First-principles data

- AlGaInSb<sub>3</sub> (Cm), neutral Ga-site vacancy, 36-site supercell, all Δμ = 0 relative to the elemental phases: PET-OMAD-S (machine-learned potential) formation enthalpy 2.10 eV
- Rh<sub>2</sub>FeS<sub>4</sub> (I4<sub>1</sub>/amd), neutral C interstitial defect, 28-site supercell, all Δμ = 0 relative to the elemental phases: DFT-HSE06 (remark: doubtful: it includes the strain energy of another functional's geometry) formation enthalpy 1.62 eV
- W<sub>2</sub>TiZrSi<sub>8</sub> (C222), neutral Si-site vacancy (next to 5 Si, 2 Ti, 2 W and 1 Zr), 24-site supercell, all Δμ = 0 relative to the elemental phases: DFT-PBEsol formation enthalpy 1.73 eV
- Ga<sub>2</sub>ZnHf<sub>6</sub> (P-62m), neutral Hf on the Ga site, 27-site supercell, all Δμ = 0 relative to the elemental phases: PET-OMat-S (machine-learned potential) (remark: doubtful: it relaxed to a cell whose proportions differ from the given one's by over 8%) formation enthalpy 1.77 eV
- Hg<sub>3</sub>Se<sub>2</sub>Te (Pmm2), neutral Se-site vacancy (site 2 of 3), 24-site supercell, all Δμ = 0 relative to the elemental phases: DFT-PBEsol formation enthalpy 1.41 eV
- NbTi<sub>4</sub>ZrN<sub>6</sub> (P3m1), neutral Zr on the Ti site (site 1 of 4), 48-site supercell, all Δμ = 0 relative to the elemental phases: vdW-DF2 (remark: doubtful: it includes the strain energy of another functional's geometry) formation enthalpy 0.76 eV
- ordered Cd<sub>0.625</sub>Zn<sub>0.375</sub>Se (P3m1), neutral Se-site vacancy (site 4 of 8), 48-site supercell, all Δμ = 0 relative to the elemental phases: DFT-PBEsol formation enthalpy 2.41 eV
- CdHg4S2Se3 (Imm2), neutral Hg vacancy (site 1 of 4), 30-atom cell, from the pure elements: BEEF-vdW (remark: doubtful: it includes the strain energy of another functional's geometry) formation enthalpy 1.64 eV
- SnIn<sub>3</sub>Ag<sub>10</sub>Sb<sub>2</sub> (Pm), neutral O interstitial defect, 32-site supercell, all Δμ = 0 relative to the elemental phases: DFT-PBEsol (remark: doubtful: a reported test of magnetic order or of stability may not show what is said of it) formation enthalpy -0.87 eV
- GaFe<sub>3</sub> (Pm-3n), neutral Ga-site vacancy, 32-site supercell, μ_Ga at the Ga-rich limit: r2SCAN+rVV10 formation enthalpy 3.36 eV
- Hg<sub>3</sub>CdS<sub>2</sub>Te<sub>2</sub> (Amm2), neutral S on the Hg site (site 2 of 2), 32-site supercell, all Δμ = 0 relative to the elemental phases: DFT-HSE06 (remark: doubtful: it includes the strain energy of another functional's geometry) formation enthalpy 1.88 eV
- Bi<sub>8</sub>Zn<sub>3</sub>La<sub>4</sub> (Fmm2), neutral La on the Zn site (site 1 of 2), 30-site supercell, all Δμ = 0 relative to the elemental phases: rev-vdW-DF2 (remark: doubtful: it includes the strain energy of another functional's geometry) formation enthalpy 1.18 eV